Simulation summary

breaking of the Si-Si bond by HF in aqueous solution (SiGe modeled as the cluster SiF₃-Si(SiH₃)₂GeH₃), microsolvated by 3 extra waters, 1 mol/L etchant, associative route / PBE0-D3(BJ)/SMD//B3LYP-D4 (remark: this method missed its lab check) / complexation free energy at 25 °C (reactant complex minus separated reactants): 31.9 kJ mol⁻¹ / Gibbs free energy at 25 °C of adduct intermediate Int1 referenced to the infinitely separated reactants: 9.1 kJ mol⁻¹ / G(TS2) − ΣG(isolated reactants) for the Si–O bond-forming step at 25 °C: 55.0 kJ mol⁻¹ / ΔG(IM2) relative to isolated reactants (adduct, T = 25 °C): 40.8 kJ mol⁻¹ / Gibbs energy of the third transition state relative to the separated reactants (Si-Si breaks and H transfer, 25 °C): 97.3 kJ/mol / Gibbs free energy change from the separated reactants to the product complex at 25 °C: -60.5 kJ mol⁻¹
neutral Si–N bond hydrolysis in Si(OH)₃–N(CH₃)SiH₃ (SiCN cluster model) in water, in neat water with 3 additional explicit waters, associative route / PBE0-D3(BJ)/SMD//B3LYP-D4 (remark: this method missed its lab check) / complexation free energy at 25 °C (reactant complex minus separated reactants): 7.7 kJ mol⁻¹ / Gibbs free energy of the intermediate (adduct) relative to the separated reactants at 25 °C: 77.7 kJ mol⁻¹ / Gibbs energy change from the separated reactants to transition state 2 (Si–N bond scission accompanied by 3 hydrogen transfers) at 25 °C: 79.4 kJ mol⁻¹ / Gibbs free energy change from the separated reactants to the product complex at 25 °C: -26.2 kJ mol⁻¹
H₃O⁺-mediated hydrolytic rupture of the Hf–N bond of the oxidized hafnium nitride surface model HfF₃-NHHf(OH)₃ in aqueous acid, 3 additional explicit water molecules, 1 M etchant, hydrolysis / PBE0-D3(BJ)/SMD//B3LYP-D4 (remark: this method missed its lab check; includes the metal's uptake of water; the metal may hold too few waters; forms with a further bridge, which can be much lower, were left out) / complexation free energy at 25 °C (reactant complex minus separated reactants): -185.6 kJ mol⁻¹ / Gibbs energy of activation Δ‡G from separated reactants (hafnium–nitrogen bond cleavage, T = 25 °C): -115.5 kJ mol⁻¹ / Gibbs free energy change from the separated reactants to the product complex at 25 °C: -233.2 kJ mol⁻¹
Ti(OH)₃-NH₂ + H₃PO₄ reaction in water (Ti–N cleavage, cluster model of an oxidized Ti nitride surface), 1 M etchant, 3 more waters treated explicitly, bond from the metal to the incoming group forms first / PBE0-D3(BJ)/SMD//B3LYP-D4 (remark: this method missed its lab check; includes the metal's uptake of water; the metal may hold too few waters) / complexation free energy at 25 °C (reactant complex minus separated reactants): -29.6 kJ mol⁻¹ / Gibbs energy with respect to the infinitely separated reactants of the intermediate with the bond intact and a new group other than water coordinated to the metal at 25 °C: -57.8 kJ mol⁻¹ / Gibbs free energy of TS2 (Ti–N bond cleavage with H transfer) relative to the separated reactants at 25 °C: -9.3 kJ mol⁻¹ / Gibbs free energy change from the separated reactants to the product complex at 25 °C: -64.8 kJ mol⁻¹
the aqueous cleavage of the Si-Sb bond of SiF3-SbH2 (a cluster model of antimony-doped silicon) by HF, 3 further explicit waters, etchant at 1 mol/L, associative path / r2SCAN-D4/SMD//B3LYP-D4 (remark: this method missed its lab check) / complexation free energy at 25 °C (reactant complex minus separated reactants): 29.9 kJ mol⁻¹ / ΔG_TS1 referenced to the separate reactants (Si–F bond making and H transfer, T = 25 °C): 32.0 kJ mol⁻¹ / Gibbs free energy at 25 °C of adduct intermediate Int1 referenced to the infinitely separated reactants: 6.1 kJ mol⁻¹ / G(TS2) − ΣG(isolated reactants) for the Si–O bond-forming step at 25 °C: 45.0 kJ mol⁻¹ / ΔG(IM2) relative to isolated reactants (adduct, T = 25 °C): 34.1 kJ mol⁻¹ / ΔG(separated reactants → TS3, 25 °C) for Si–Sb cleavage coupled with 2 H transfers: 53.4 kJ mol⁻¹
F⁻-induced Si-Ge bond rupture with NH₄⁺ present in the SiH₃-GeH₃ cluster model of SiGe in aqueous media, 3 extra explicit H2O, [preassociated etchant] = 1 M, associative mechanism / LC-ωPBE-D3(BJ)/SMD//B3LYP-D4 (remark: this method missed its lab check) / complexation free energy at 25 °C (reactant complex minus separated reactants): 30.8 kJ mol⁻¹ / activation free energy from the separated reactants to the first transition state (Si–F bond formation) at 25 °C: 70.6 kJ mol⁻¹ / Gibbs free energy at 25 °C of adduct intermediate Int1 referenced to the infinitely separated reactants: 58.3 kJ mol⁻¹ / free energy of intermediate 2, with the bond cleaved and a new group on the centre, relative to the isolated reactants at 25 °C: 87.9 kJ mol⁻¹ / free energy of the third intermediate, with the bond cleaved and a new group attached to the centre, with respect to the isolated reactants at 25 °C: 86.7 kJ mol⁻¹ / ΔG(isolated reactants → H-transfer TS4) at 25 °C: 89.6 kJ mol⁻¹
aqueous cleavage of the Si-As bond of SiF3-AsH2 (a cluster model of arsenic-doped silicon) by HF, microsolvated by 3 extra waters, 1 mol/L etchant, associative route / LC-ωPBE-D3(BJ)/SMD//B3LYP-D4 (remark: this method missed its lab check) / complexation free energy at 25 °C (reactant complex minus separated reactants): 38.1 kJ mol⁻¹ / Gibbs free energy at 25 °C of adduct intermediate Int1 referenced to the infinitely separated reactants: 8.4 kJ mol⁻¹ / G(TS2) − ΣG(isolated reactants) for the Si–O bond-forming step at 25 °C: 43.4 kJ mol⁻¹ / ΔG(IM2) relative to isolated reactants (adduct, T = 25 °C): 39.5 kJ mol⁻¹ / TS3 free energy vs. free reactants (H transfer with Si-As bond rupture, 25 °C): 35.5 kJ mol⁻¹
wet-etch step in which HF and H₃O⁺ in water jointly break the Y-O bond of the Y₂O₃ cluster model Y(OH)F(H₂O)-OY(OH)₂(H₂O), 3 additional explicit water molecules, 1 M preassociated etchant, incoming ligand binds to the metal first / ωB97M-V/SMD//B3LYP-D4 (remark: this method missed its lab check; includes the metal's uptake of water; the metal may hold too few waters; forms with a further bridge, which can be much lower, were left out) / complexation free energy at 25 °C (reactant complex minus separated reactants): -205.7 kJ mol⁻¹ / Gibbs free energy change from the separated reactants to the product complex at 25 °C: -203.7 kJ mol⁻¹
Si–N bond cleavage by aqueous HF₂⁻ in the silicon nitride cluster model SiF₃-N(SiH₃)₂, microsolvated by 6 extra waters, 1 mol/L etchant, associative route / ωB97M-V/SMD//B3LYP-D4 (remark: this method missed its lab check) / complexation free energy at 25 °C (reactant complex minus separated reactants): 29.8 kJ mol⁻¹ / Gibbs free energy at 25 °C of adduct intermediate Int1 referenced to the infinitely separated reactants: -23.0 kJ mol⁻¹ / ΔG(separated reactants → TS2) for Si–F bond formation with transfer of H at 25 °C: 7.0 kJ mol⁻¹ / ΔG(IM2) relative to isolated reactants (adduct, T = 25 °C): -27.0 kJ mol⁻¹ / free energy of the third transition state (2 hydrogen transfers) relative to the isolated reactants at 25 °C: -10.4 kJ mol⁻¹ / Gibbs energy ΔG at 25 °C of the third intermediate (an adduct) referenced to infinitely separated reactants: -68.0 kJ mol⁻¹
the aqueous cleavage of the Si-O bond of Si(OH)F2-OSiH3 (a cluster model of SiO2) by OH⁻, 6 further explicit waters, etchant at 1 mol/L, associative path / PBE0-D3(BJ)/SMD//B3LYP-D4 (remark: this method missed its lab check) / complexation free energy at 25 °C (reactant complex minus separated reactants): -38.1 kJ mol⁻¹ / activation free energy from the separated reactants to the first transition state (Si–O bond formation) at 25 °C: 1.4 kJ mol⁻¹ / Gibbs free energy at 25 °C of adduct intermediate Int1 referenced to the infinitely separated reactants: -0.9 kJ mol⁻¹ / G(TS2, 3 H transfers) − G(separated reactants) at 25 °C: 3.2 kJ mol⁻¹ / ΔG(IM2) relative to isolated reactants (adduct, T = 25 °C): -50.8 kJ mol⁻¹ / Gibbs free energy of TS3 (Si-O bond cleavage) relative to the separated reactants at 25 °C: 3.8 kJ mol⁻¹
aqueous oxidation of the Si-H bond of Si-H at a corner of a ten-atom cage cut from silicon and capped with H, as on a (111) face (a cluster model of silicon) by H2O2 with HF, 3 additional explicit water molecules, 1 M preassociated etchant, single-step oxidation / PBE0-D3(BJ)/SMD//B3LYP-D4 (remark: this method missed its lab check) / complexation free energy at 25 °C (reactant complex minus separated reactants): 27.9 kJ mol⁻¹ / transition-state free energy at 25 °C referenced to infinitely separated reactants (Si–O and H–O bonds formed, Si–H and O–O bonds broken, 4 H transferred): 131.4 kJ mol⁻¹ / Gibbs free energy change from the separated reactants to the product complex at 25 °C: -384.1 kJ mol⁻¹
reaction in water in which HF, acting with acetic acid, cleaves the Si–O bond of a Si(OH)₂F-OSiH₃ cluster used to model SiO₂, 3 extra explicit H2O, [preassociated etchant] = 1 M, associative mechanism / r2SCAN-D4/SMD//B3LYP-D4 (remark: this method missed its lab check) / complexation free energy at 25 °C (reactant complex minus separated reactants): 7.4 kJ mol⁻¹
Si-O bond breaking in Si(C₂H₅)(CH₃)₂-OSiH₃ by water attack aided by H₃PO₄ in water, as a cluster model of a silylated oxide or low-k film, explicit solvation by 3 extra waters, 1 molar etchant, direct channel, not via an adduct / LC-ωPBE-D3(BJ)/SMD//B3LYP-D4 (remark: this method missed its lab check) / complexation free energy at 25 °C (reactant complex minus separated reactants): 11.0 kJ mol⁻¹ / free-energy barrier from the separated reactants for forming one Si–O bond and cleaving another Si–O bond with 2 hydrogen transfers at 25 °C: 100.1 kJ mol⁻¹ / Gibbs free energy change from the separated reactants to the product complex at 25 °C: 29.2 kJ mol⁻¹
the aqueous cleavage of the Ti-O bond of TiF3-OTi(OH)3 (a cluster model of TiO2) by HF2⁻, 3 further explicit waters, etchant at 1 mol/L, a path on which the metal first binds the new group / PBE0-D3(BJ)/SMD//B3LYP-D4 (remark: this method missed its lab check; includes the metal's uptake of water; the metal may hold too few waters; forms with a further bridge, which can be much lower, were left out) / complexation free energy at 25 °C (reactant complex minus separated reactants): -35.0 kJ mol⁻¹ / ΔG(separated reactants → TS2) for Ti–F bond formation with transfer of H at 25 °C: -18.8 kJ mol⁻¹ / relative Gibbs energy ΔG of INT2 (bond uncleaved, incoming non-water group bound to the metal, 25 °C, separated reactants as zero): -72.5 kJ mol⁻¹
oxidation of the Ge–Ge bond in the germanium cluster model Ge(GeH₃)(OH)F–GeH₃ by peracetic acid in aqueous solution, 3 extra explicit H2O, [etchant] = 1 M, multistep oxidation pathway / r2SCAN-D4/SMD//B3LYP-D4 (remark: this method missed its lab check) / complexation free energy at 25 °C (reactant complex minus separated reactants): 15.5 kJ mol⁻¹ / free energy of TS1 with respect to the isolated reactants at 25 °C (Ge–O formation with 3 H transfers): 38.9 kJ mol⁻¹ / Gibbs free energy of the intermediate (adduct) relative to the separated reactants at 25 °C: 34.4 kJ mol⁻¹ / Gibbs free energy of TS2 (Ge–O formation, Ge–Ge and O–O cleavage, H transfer) relative to the separated reactants at 25 °C: 48.8 kJ mol⁻¹ / Gibbs free energy change from the separated reactants to the product complex at 25 °C: -357.9 kJ mol⁻¹
the aqueous cleavage of the Si-H bond of Si-H at a corner of a ten-atom cage cut from silicon and capped with H, as on a (111) face (a cluster model of silicon) by OH⁻ with N(CH3)4⁺, 3 further explicit waters, etchant at 1 mol/L, its parts already together, associative path / PBE0-D3(BJ)/SMD//B3LYP-D4 (remark: this method missed its lab check) / complexation free energy at 25 °C (reactant complex minus separated reactants): 23.6 kJ mol⁻¹ / activation free energy from the separated reactants to the first transition state (Si–O bond formation) at 25 °C: 54.9 kJ mol⁻¹ / Gibbs free energy at 25 °C of adduct intermediate Int1 referenced to the infinitely separated reactants: 24.1 kJ mol⁻¹ / free energy of the second transition state (Si–H bond breaking) relative to the isolated reactants at 25 °C: 67.1 kJ mol⁻¹ / free energy of intermediate 2, with the bond cleaved and a new group on the centre, relative to the isolated reactants at 25 °C: 48.7 kJ mol⁻¹ / Gibbs free energy change from the separated reactants to the product complex at 25 °C: -58.2 kJ mol⁻¹
Si-H scission in the SiGe cluster model SiH₂(GeH₃)-H by H2O, assisted by NH₃, in water, microsolvated by 3 extra waters, 1 mol/L etchant, associative route / ωB97M-V/SMD//B3LYP-D4 (remark: this method missed its lab check) / complexation free energy at 25 °C (reactant complex minus separated reactants): 30.3 kJ mol⁻¹ / ΔG_TS1 referenced to the separate reactants (Si–O bond making and H transfer, T = 25 °C): 78.3 kJ mol⁻¹ / Gibbs free energy of the intermediate (adduct) relative to the separated reactants at 25 °C: 61.1 kJ mol⁻¹ / ΔG(TS2, Si–H cleavage + H transfer) vs. separated reactants at 25 °C: 97.7 kJ mol⁻¹ / Gibbs free energy change from the separated reactants to the product complex at 25 °C: -29.2 kJ mol⁻¹
Si–N bond cleavage by aqueous H₂PO₄⁻ in the silicon nitride cluster model Si(NH₂)₂F-N(SiH₃)₂, microsolvated by 3 extra waters, 1 mol/L etchant, associative route / r2SCAN-D4/SMD//B3LYP-D4 (remark: this method missed its lab check) / complexation free energy at 25 °C (reactant complex minus separated reactants): 15.3 kJ mol⁻¹ / ΔG_TS1 referenced to the separate reactants (Si–O bond making and H transfer, T = 25 °C): 28.2 kJ mol⁻¹ / Gibbs free energy at 25 °C of adduct intermediate Int1 referenced to the infinitely separated reactants: -18.4 kJ mol⁻¹ / ΔG of TS2 vs. separated reactants (H transfer, 25 °C): -9.2 kJ mol⁻¹ / ΔG(IM2) relative to isolated reactants (adduct, T = 25 °C): -25.2 kJ mol⁻¹ / G_rel of TS3 (Si–O formation + H transfer, 25 °C, zero at isolated reactants): -6.8 kJ mol⁻¹
scission of the Hf–O linkage in Hf(OH)₃–OTi(OH)₃ (cluster representing doped or mixed HfO₂) by the HF₂⁻ anion in water, 1 M etchant, 3 more waters treated explicitly, bond from the metal to the incoming group forms first / PBE0-D3(BJ)/SMD//B3LYP-D4 (remark: this method missed its lab check; includes the metal's uptake of water; the metal may hold too few waters; forms with a further bridge, which can be much lower, were left out) / complexation free energy at 25 °C (reactant complex minus separated reactants): -49.4 kJ mol⁻¹ / activation free energy from the separated reactants to the first transition state (Hf–F bond formation) at 25 °C: 0.7 kJ mol⁻¹ / free energy of the third transition state (2 hydrogen transfers) relative to the isolated reactants at 25 °C: -56.2 kJ mol⁻¹
aqueous-phase oxidation of Si(GeH₃)(OH)₂-GeH₃ (a cluster representing SiGe) at the Si-Ge bond by the HO₂⁻ ion, 2 extra explicit H2O, [etchant] = 1 M, multistep oxidation pathway / PBE0-D3(BJ)/SMD//B3LYP-D4 (remark: this method missed its lab check) / complexation free energy at 25 °C (reactant complex minus separated reactants): -10.0 kJ mol⁻¹ / Gibbs free energy of the intermediate (adduct) relative to the separated reactants at 25 °C: -2.1 kJ mol⁻¹ / free energy of the second transition state (formation of the Ge-O bond, cleavage of the Si-Ge and O-O bonds and hydrogen transfer) with respect to the isolated reactants at 25 °C: 7.0 kJ mol⁻¹ / Gibbs free energy change from the separated reactants to the product complex at 25 °C: -455.7 kJ mol⁻¹
Si–N bond cleavage in Si(CH₃)₂(NH₂)-NHSiH₃ (SiCN cluster model) by HO₂⁻ in aqueous solution with the anion's O–O bond left intact, microsolvated by 3 extra waters, 1 mol/L etchant, associative route / ωB97M-V/SMD//B3LYP-D4 (remark: this method missed its lab check) / complexation free energy at 25 °C (reactant complex minus separated reactants): 13.4 kJ mol⁻¹ / activation free energy from the separated reactants to the first transition state (Si–O bond formation) at 25 °C: 62.9 kJ mol⁻¹ / Gibbs free energy of the intermediate (adduct) relative to the separated reactants at 25 °C: 51.7 kJ mol⁻¹ / Gibbs free energy of TS2 (Si–N bond cleavage with H transfer) relative to the separated reactants at 25 °C: 77.6 kJ mol⁻¹ / Gibbs free energy change from the separated reactants to the product complex at 25 °C: -3.4 kJ mol⁻¹
NH₂O⁻-induced Ge–Ge cleavage of GeH₂(OH)-GeH₃ in water (cluster model for Ge), microsolvated by 3 extra waters, 1 mol/L etchant, associative route / PBE0-D3(BJ)/SMD//B3LYP-D4 (remark: this method missed its lab check) / complexation free energy at 25 °C (reactant complex minus separated reactants): 3.9 kJ mol⁻¹ / Gibbs free energy at 25 °C of adduct intermediate Int1 referenced to the infinitely separated reactants: 10.5 kJ mol⁻¹ / free energy of the second transition state (Ge–Ge bond breaking) with respect to the isolated reactants at 25 °C: 66.2 kJ mol⁻¹ / free energy of intermediate 2, with the bond cleaved and a new group on the centre, relative to the isolated reactants at 25 °C: 50.3 kJ mol⁻¹ / ΔG(TS3, H transfer) vs. separated reactants at 25 °C: 76.6 kJ mol⁻¹ / Gibbs free energy change from the separated reactants to the product complex at 25 °C: 17.5 kJ mol⁻¹
F⁻-mediated oxidation of the Si-Si linkage of cluster SiH(SiH₃)(OH)-SiH₃ (silicon model) by H₂O₂ in H2O, 3 additional explicit water molecules, 1 M preassociated etchant, stepwise oxidation / r2SCAN-D4/SMD//B3LYP-D4 (remark: this method missed its lab check) / complexation free energy at 25 °C (reactant complex minus separated reactants): 1.6 kJ mol⁻¹ / ΔG_TS1 referenced to the separate reactants (Si–O bond making and H transfer, T = 25 °C): 61.4 kJ mol⁻¹ / Gibbs free energy of the intermediate (adduct) relative to the separated reactants at 25 °C: 38.9 kJ mol⁻¹ / Gibbs free energy of TS2 (Si–O formation, Si–Si and O–O cleavage, H transfer) relative to the separated reactants at 25 °C: 33.3 kJ mol⁻¹ / Gibbs free energy change from the separated reactants to the product complex at 25 °C: -502.2 kJ mol⁻¹
aqueous cleavage of the Ti-N bond of Ti(OOH)(OH)2-NHTi(OH)3 (a cluster model of titanium nitride in peroxide) by OH⁻, 3 additional explicit water molecules, 1 M etchant, hydrolysis / PBE0-D3(BJ)/SMD//B3LYP-D4 (remark: this method missed its lab check; includes the metal's uptake of water; the metal may hold too few waters; forms with a further bridge, which can be much lower, were left out) / complexation free energy at 25 °C (reactant complex minus separated reactants): -35.1 kJ mol⁻¹
the aqueous cleavage of the Si-Si bond of Si(SiH3)(OH)2-SiH3 (a cluster model of silicon) by water, 1 further explicit water, in pure water, associative path / r2SCAN-D4/SMD//B3LYP-D4 (remark: this method missed its lab check) / complexation free energy at 25 °C (reactant complex minus separated reactants): 7.4 kJ mol⁻¹ / free energy of TS1 with respect to the isolated reactants at 25 °C (Si–O formation with 2 H transfers): 99.2 kJ mol⁻¹ / Gibbs free energy of the intermediate (adduct) relative to the separated reactants at 25 °C: 95.5 kJ mol⁻¹ / ΔG(TS2) vs. separated reactants (Si-Si breaks, H transfer, 25 °C): 106.7 kJ mol⁻¹ / Gibbs free energy change from the separated reactants to the product complex at 25 °C: -93.7 kJ mol⁻¹
oxidation of SiH₂F-SiH₃ (a cluster analogue of silicon) at its Si-Si linkage by H₂O₂ plus HF in aqueous media, 3 additional explicit water molecules, 1 M preassociated etchant, single-step oxidation / r2SCAN-D4/SMD//B3LYP-D4 (remark: this method missed its lab check) / complexation free energy at 25 °C (reactant complex minus separated reactants): 22.7 kJ mol⁻¹ / ΔGTS relative to separated reactants, 3 Si-O bond formations, Si-Si scission, O-O scission and transfer of 4 H, 25 °C: 39.4 kJ mol⁻¹ / Gibbs free energy change from the separated reactants to the product complex at 25 °C: -515.7 kJ mol⁻¹
Zn(OH)(H₂O)₂–SH + H₃O⁺(aq) (Zn–S acid hydrolysis, ZnS cluster model), 3 additional explicit water molecules, 1 M etchant, hydrolysis / PBE0-D3(BJ)/SMD//B3LYP-D4 (remark: this method missed its lab check; includes the metal's uptake of water; the metal may hold too few waters) / complexation free energy at 25 °C (reactant complex minus separated reactants): -47.8 kJ mol⁻¹ / Gibbs energy of activation Δ‡G from separated reactants (zinc–sulfur bond cleavage, T = 25 °C): 17.8 kJ mol⁻¹ / Gibbs free energy change from the separated reactants to the product complex at 25 °C: -0.8 kJ mol⁻¹
the aqueous cleavage of the Ti-O bond of Ti(OSiH3)2(OH)-OSiH3 (a cluster model of a silicate of Ti) by OH⁻, 3 further explicit waters, etchant at 1 mol/L, hydrolysis / ωB97M-V/SMD//B3LYP-D4 (remark: this method missed its lab check; includes the metal's uptake of water; the metal may hold too few waters; forms with a further bridge, which can be much lower, were left out) / complexation free energy at 25 °C (reactant complex minus separated reactants): -30.9 kJ mol⁻¹ / Gibbs energy of activation Δ‡G from separated reactants (titanium–oxygen bond cleavage, T = 25 °C): -1.0 kJ mol⁻¹ / Gibbs free energy change from the separated reactants to the product complex at 25 °C: -15.4 kJ mol⁻¹
Si-N bond-breaking reaction in wet etching of silicon nitride by aqueous F⁻ (cluster model Si(NH₂)₃-NH₂), 1 further explicit water, etchant at 1 mol/L, associative path / r2SCAN-D4/SMD//B3LYP-D4 (remark: this method missed its lab check; with so few waters the separated reactants lie too high, so the etchant seems too reactive) / complexation free energy at 25 °C (reactant complex minus separated reactants): 14.1 kJ mol⁻¹ / activation free energy from the separated reactants to the first transition state (Si–F bond formation) at 25 °C: 45.4 kJ mol⁻¹ / Gibbs free energy at 25 °C of adduct intermediate Int1 referenced to the infinitely separated reactants: 21.6 kJ mol⁻¹ / ΔG of TS2 vs. separated reactants (H transfer, 25 °C): 17.6 kJ mol⁻¹ / ΔG(IM2) relative to isolated reactants (adduct, T = 25 °C): 21.2 kJ mol⁻¹ / Gibbs free energy of TS3 (Si-N bond cleavage) relative to the separated reactants at 25 °C: 54.2 kJ mol⁻¹
Si–Si backbond rupture by NH₂O⁻ in an aqueous medium at a Si(100) site modeled as Si(OH)F-Si on an edge of a Si10 cage with H termination, microsolvated by 3 extra waters, 1 mol/L etchant, associative route / ωB97M-V/C-PCM//B3LYP-D4 (remark: this method missed its lab check) / complexation free energy at 25 °C (reactant complex minus separated reactants): -41.3 kJ mol⁻¹ / ΔG_TS1 referenced to the separate reactants (Si–O bond making and H transfer, T = 25 °C): -13.4 kJ mol⁻¹ / Gibbs free energy at 25 °C of adduct intermediate Int1 referenced to the infinitely separated reactants: -49.9 kJ mol⁻¹ / free energy of the second transition state (Si–Si bond breaking) with respect to the isolated reactants at 25 °C: -39.5 kJ mol⁻¹ / free energy of intermediate 2, with the bond cleaved and a new group on the centre, relative to the isolated reactants at 25 °C: -48.3 kJ mol⁻¹ / ΔG(TS3, H transfer) vs. separated reactants at 25 °C: -37.0 kJ mol⁻¹
HF₂⁻/NH₄⁺ attack on the Si–N bond of Si(OSiH₃)(NH₂)₂–NHSiH₃ (SiON cluster model) in water, 3 extra explicit H2O, [preassociated etchant] = 1 M, associative mechanism / r2SCAN-D4/SMD//B3LYP-D4 (remark: this method missed its lab check) / complexation free energy at 25 °C (reactant complex minus separated reactants): 13.2 kJ mol⁻¹ / activation free energy from the separated reactants to the first transition state (Si–F bond formation) at 25 °C: 18.9 kJ mol⁻¹ / Gibbs free energy at 25 °C of adduct intermediate Int1 referenced to the infinitely separated reactants: -41.8 kJ mol⁻¹ / G(TS2, 2 H transfers) − G(separated reactants) at 25 °C: -17.9 kJ mol⁻¹ / ΔG(IM2) relative to isolated reactants (adduct, T = 25 °C): -33.3 kJ mol⁻¹ / Gibbs free energy of TS3 (Si-F bond formation) relative to the separated reactants at 25 °C: -6.6 kJ mol⁻¹
the aqueous cleavage of the Si-C bond of Si(OH)F2-CH2SiH3 (a cluster model of SiC or SiCO) by water (helped by ethylenediamine), 3 further explicit waters, etchant at 1 mol/L, associative path / ωB97M-V/SMD//B3LYP-D4 (remark: this method missed its lab check) / complexation free energy at 25 °C (reactant complex minus separated reactants): -8.9 kJ mol⁻¹ / ΔG_TS1 referenced to the separate reactants (Si–O bond making and H transfer, T = 25 °C): 40.7 kJ mol⁻¹ / Gibbs free energy of the intermediate (adduct) relative to the separated reactants at 25 °C: -13.7 kJ mol⁻¹ / Gibbs free energy change from the separate reactants to transition state 2 (Si–C bond rupture with 2 H transfers) at 25 °C: 117.6 kJ mol⁻¹ / Gibbs free energy change from the separated reactants to the product complex at 25 °C: -88.9 kJ mol⁻¹